First-principles data

Formula  Symmetry  System  Functional  Remark  Result
CH2NH2/RuAl(100) (Al-terminated)  -  -  rev-vdW-DF2  -  shortest C–Al bond length between adsorbate and surface 2.06 angstrom; shortest N–Al bond length between adsorbate and surface 2.06 angstrom; d_C–H of the adsorbed species 1.10 angstrom; d_C–N of the adsorbed species 1.53 angstrom; d_N–H of the adsorbed species 1.03 angstrom
surface reaction SiI2N(C(CH3)(NCH(CH3)2))(CH(CH3)2)(ads) → iPr-amd(ads) + SiI2(ads) on NiSi2(111) with Si termination  -  iPr-amd: N,N'-diisopropylacetamidinate  harmonic transition-state theory on rev-vdW-DF2  this method missed its lab check on barriers; a reactant or product has no intact minimum; further bonds break past the saddle  log10 of the rate constant of the forward reaction in s⁻¹ at 200 °C 6.3; log10 of the rate constant of the forward reaction in s⁻¹ at 300 °C 7.5; log10 of the rate constant of the forward reaction in s⁻¹ at 400 °C 8.4
amorphous InGaZnO4 of low density (5.24 g/cm³)  -  O atom (bonded to 3 Ga and 1 Zn; to 2 Ga and 1 Zn without the defect; 2.73 Å from the defect) at an O vacancy holding two H (charge 0; as two H on metals; the missing O was bonded to 2 In and 2 Zn; nearest metals In at 1.9 Å, In at 2.2 Å, Zn at 2.3 Å, Zn at 2.3 Å and Ga at 3.4 Å)  LAK on r²SCAN geometries  such values missed their lab check; a learned potential made the glass  ¹⁷O quadrupolar coupling constant C_Q 3.24 MHz
substitutional fluorine impurity (F_O) in an amorphous oxide of In and Ga in the atomic ratio 1:5  -  O site with O–Ga bonds of 1.84, 1.84 and 1.92 Å before defect formation, ε_F at the CBM, μ = ½E(F2) and ½E(O2)  HISS  a learned potential made the glass; not checked against measurements; one site in one model  formation energy in charge state +1 1.21 eV; formation energy in charge state -1 1.04 eV
Cu  Fm-3m  cleavage through a sheet of Mg on Cu sites in the (111) plane, 4.52 Mg per nm² or 1 per 4 primitive cells of the plane, neutral cell, cut between atomic planes 2.06 Å apart  r²SCAN+rVV10 on r²SCAN geometries  not checked against measurements  Griffith work of fracture after relaxation (both fracture surfaces together) 3.18 J/m^2
SrAg5  P6/mmm  -  RPBE + Boltzmann transport  the same calculation in r2SCAN missed its lab check  λ_a at 295 K, electron mean free path from (ρλ)_a/ρ_ph,a 13.8 nm; EMFP at 295 K, ∥ c (ρλ product / phonon-limited resistivity) 17.6 nm; current-weighted electron MFP along a at 295 K 15.4 nm; current-weighted electron MFP along c at 295 K 17.4 nm
gas-phase dissociative ionization e⁻ + Ni(CO)2(NMe3) → Ni(CO)(NMe3)⁺ + CO + 2 e⁻  -  -  PBE0-D3(BJ)//ωB97X-D3(BJ)  not checked against measurements; the double hybrid and the other functionals disagree  thermodynamic threshold (T = 0 K) 7.34 eV
amorphous Ga-Zn oxide (Ga:Zn = 2:1)  -  Ga atom (neighbours O at 1.82, 1.84, 1.89 and 1.91 Å; nearest metal Ga at 3.24 Å; 2.31 Å from the defect) at interstitial H (charge +1; as a hydroxyl; nearest metals Ga at 2.2 Å, Ga at 2.3 Å, Ga at 2.6 Å, Ga at 2.8 Å and Ga at 3.4 Å)  LAK on r²SCAN geometries  such values missed their lab check; a learned potential made the glass  ⁷¹Ga quadrupole coupling constant (C_Q) -19.6 MHz; asymmetry η_Q of the quadrupole coupling tensor 0.54
β-ZrF4 (100) surface  -  reaction Zr(acac)* + 3 F* → Zr vacancy + ZrF3(acac)(g) at a top Zr atom (originally bonded to 6 F), in-plane supercell area: 1.54 nm2  RPBE//r²SCAN+rVV10  not checked against measurements  etch product desorption energy 0.73 eV
amorphous In-Zn-O with In:Zn = 1:1  -  H atom (of a hydroxyl; nearest O at 0.990 and 1.66 Å; its O has Zn at 2.02 Å (which has 4 O), In at 2.21 Å (6 O), Zn at 2.27 Å (5 O)) at interstitial H (charge +1; as a hydroxyl; nearest metals Zn at 2.4 Å, In at 2.5 Å, Zn at 2.6 Å, In at 2.6 Å and In at 2.7 Å)  HSE06 on r²SCAN geometries  such values missed their lab check, which had only other elements; a learned potential made the glass  ²H NMR quadrupolar coupling parameter C_Q 0.215 MHz; asymmetry η_Q of the quadrupole coupling tensor 0.08
RuO4 adsorbed on Ru(0001) precovered with 5.9 O per nm²  -  1.02 nm² cell  rev-vdW-DF2  this method missed its lab check on clean surfaces; a bond is so stretched that an adsorbate may be little more than its pieces; an adsorbed state may be short-lived; a ligand has nearly left the adsorbed molecule  E_ad (negative = bound) -3.45 eV
H-terminated Si0.5Ge0.5(100)-(2×1) surface with one H per dimer atom  -  etch step (*Ge)2(*SiH)GeH + H2O(g) → (*Ge)2GeH(OH) + *SiH2 (H2O breaking the Ge-Si dimer bond), in-plane supercell area: 1.22 nm2  ωB97M-V//r²SCAN+rVV10  r2SCAN+rVV10 missed its lab check on barriers; one random arrangement of the alloy  activation energy from the adsorbed state 1.72 eV; TS energy relative to separated reactants 1.46 eV; reverse activation barrier, E_a,rev 1.58 eV; overall activation energy, taken as the largest climb from any state to a later one 1.72 eV
aqueous reaction of water with the SiCN model cluster Si(CH2SiH3)(OH)2-NHSiH3 that breaks the Si–N bond  -  microsolvated by 3 additional waters, in pure water, direct adduct-free channel  ωB97M-V/SMD//B3LYP-D4  this method missed its lab check; the change with temperature is unreliable; ωB97M-V's Si-N barriers are far below those from measured etch rates  Gibbs free energy of activation ΔG‡ at 80 °C for the greatest climb from the reactants or any previously reached minimum 103.9 kJ/mol; log10 k (Eyring, per bond, k in s⁻¹, 80 °C, pure water) -2.5; Gibbs free energy of activation ΔG‡ at 160 °C for the greatest climb from the reactants or any previously reached minimum 118.3 kJ/mol; log10 k (Eyring, per bond, k in s⁻¹, 160 °C, pure water) -1.3
bare C54-TiSi2(001)  -  surface Ti atom (bonded to 7 Si, and to F and 2 C of the adsorbate; 0.2 Å above the adsorbate-free surface's top heavy atom) beside reacted hexafluorobutadiene (split into C4F3 (on Si and Ti) and 3 × F (on Ti)), coverage 0.64 per nm²  r²SCAN ΔSCF on r²SCAN+rVV10 geometries  its lab check passed, but had no case like this; the thin slab distorts; the surface is metastable, as it has a lower form; other products may be lower  titanium 2p3/2 core-electron binding energy shift (ΔCEBE) from the same level in the substrate 1.17 eV; Ti 2p3/2 XPS shift due to initial-state effects, measured from the substrate's own peak 1.45 eV; final-state (screening) contribution to the Ti 2p3/2 binding energy shift from the substrate line -0.28 eV
beta-Si3N4  P63/m  In on Si's site  DD-RSH-CAM  a lower state may be missing; a further charge may be stable; this method missed its lab check  q_max (stable charge states) 0.00 e
vacancy on the O sublattice at the 180° ferroelectric domain wall on (100) in polar orthorhombic (Pca2₁) HfO2  -  with the tetragonal pattern reversed and the polar layers in register, charge 0, defect at (0.25, 0.75, 0.25) of the non-polar parent's cell, 3-fold O site, one defect per 51 Å² of wall  r²SCAN on r²SCAN+rVV10 geometries  not checked against measurements  abs(ΔE) between the two domains 0.000 eV